Computed values

## amorphous In-Ga-O with In:Ga = 1:2, In atom (bonded to 5 O at 2.07 to 2.40 Å), quenched structure 7, no defects
DFT (r2SCAN) results
remark: such values missed their lab check, which had only other elements; a learned potential made the glass
quadrupole coupling C_Q of ¹¹⁵In: -318 MHz
field-gradient asymmetry η: 0.47

## the first transition state in the aqueous cleavage of the Si-Sb bond of SiF3-SbH2 (a cluster model of antimony-doped silicon) by HF2⁻, 3 further explicit waters, etchant at 1 mol/L, associative path; at this point: Si-F forms
ωB97M-V/SMD//B3LYP-D4 results
Si-Sb Wiberg bond order (bond to the leaving group): 0.96
intrinsic atomic orbital charge on the central Si: 1.61 e
intrinsic atomic orbital charge on the leaving Sb: 0.24 e
Si-F Wiberg bond order (forming bond): 0.17

## PtSSe (Se-Pt-S from the bottom) on ZrS2 bilayer as its top layer slides from the AbC AbC into the AbC BcA stacking, bottom-up stacking notation, uppercase anions, strained into a commensurate 1×1 cell
rev-vdW-DF2 results
remark: not checked against measurements; sensitive to the choice of valence shells
interlayer binding energy (in AbC AbC stacking): 20.35 meV/Å²
sliding barrier (out of AbC AbC stacking): 31.83 meV per unit cell
sliding barrier per area (out of AbC AbC stacking): 2.770 meV/Å²
sliding barrier (out of AbC BcA stacking): 6.13 meV per unit cell
peak interlayer shear stress (out of AbC AbC stacking): 570 MPa

## N2H4 on Mo(321) in the presence of preadsorbed acac (1.8 ligands/nm²), 1.67 nm² cell, acac: acetylacetonate
r2SCAN+rVV10//rev-vdW-DF2 results
remark: the same calculation in rev-vdW-DF2 missed its lab check on clean surfaces; the layer has a lower arrangement that the search missed; the clean surface's cell may differ in width
change in adsorption energy from the clean surface (positive if weaker): 0.14 eV

## Pt(111), with a quarter layer of O in fcc hollows (2×2), C atom (in C5H4N; bonded to H and 2 C; 3.1 Å above the adsorbate-free surface's top heavy atom; one of 2 alike) of reacted pyridine (split into C5H4N (on O and Pt) and H (on Pt)), coverage 0.94 per nm²
r2SCAN ΔSCF on r2SCAN+rVV10 geometries results
remark: its lab check passed, but had no case like this; other products may be lower
core-level C 1s binding energy (from the Fermi level, calibrated to one measured line): 283.84 eV

## MgF2(110), ligand transfer F* + SiCl2(CH3)2 → Cl* + SiFCl(CH3)2, which hands Cl to a top Mg atom (originally bonded to 5 F), 1.58 nm² cell
r2SCAN+rVV10 results
remark: not checked against measurements
energy of the most strongly bound state found (relative to the separated reactants): -1.52 eV

## amorphous In-Ga-Zn oxide (In:Ga:Zn = 1:2:1), O atom (bonded to 2 In and 1 Ga; 3.82 Å from the defect) at interstitial H (charge -1; as a hydroxyl; nearest metals In at 2.7 Å, In at 2.9 Å, Ga at 3.1 Å, Ga at 3.2 Å and In at 3.2 Å)
HSE06 on r2SCAN geometries results
remark: such values missed their lab check; a learned potential made the glass; metals trap two of the electrons, and in HSE06 such forms are almost never as stable as charge +1; includes a lasting rearrangement of the glass
quadrupole coupling C_Q of ¹⁷O: 3.92 MHz

## cubic zinc sulfide [F-43m, No. 216], F_S at the ISF on the (111) plane, q = +1
PBEsol on r2SCAN geometries results
remark: not checked against measurements
segregation energy (on the site nearest the fault plane, negative if bound, from the side of the polar fault on which the guest's energy is lower): -0.012 eV
segregation energy (on the lowest site near the fault, negative if bound, from the side of the polar fault on which the guest's energy is lower): -0.026 eV

## OH on Cp-precovered Ir(111) (1.9 Cp/nm²), A = 1.61 nm²
rev-vdW-DF2 results
remark: this method missed its lab check on clean surfaces; the layer has a lower arrangement that the search missed
formation energy (against H2O(g) and H2(g)): 0.11 eV

## bare (100) facet of ZrN, etch step *Zr + *NH2 + HCl(g) → *Zr-Cl + NH3(g) (HCl turning NH2 into NH3; once the site has reacted with 2 HCl), cell area 1.36 nm²
r2SCAN+rVV10 results
remark: the saddle covers only a later part of the step
Bader charge of the reacting N atom at the transition state: -1.40 e
Bader charge of the reacting Cl atom at the transition state: -0.41 e
Bader charge of the reacting H atom at the transition state: 0.35 e

## reaction Ti(HN(CH3)2)(N(CH3)2)Cp(NH)* → Ti(N(CH3)2)Cp(NH)* + HN(CH3)2* on N/Ti-terminated TiN(100)
harmonic transition-state theory on RPBE//rev-vdW-DF2 results
log10 of the forward rate constant in s⁻¹ (200 °C): 13.0
log10 of the forward rate constant in s⁻¹ (300 °C): 13.1
log10 of the forward rate constant in s⁻¹ (400 °C): 13.1
log10 of the backward rate constant in s⁻¹ (300 °C, per site at unit coverages): 0.4

## the aqueous cleavage of the Ta-O bond of TaO(OH)2-OTaO(OH)2 (a cluster model of Ta2O5) by F⁻, 4 further explicit waters, etchant at 1 mol/L, a path on which the metal first binds the new group
LC-ωPBE-D3(BJ)/SMD//B3LYP-D4 results
remark: this method missed its lab check; the change with temperature is unreliable; the metal has fewer neighbors than in many solids, so may react far more easily than its film; the metal may hold too few waters; ωB97M-V's barriers on metals are below measured ones; forms with a further bridge, which can be much lower, were left out
log10 of the Eyring rate per bond in s⁻¹ (80 °C, 1 mol/L of etchant): 4.1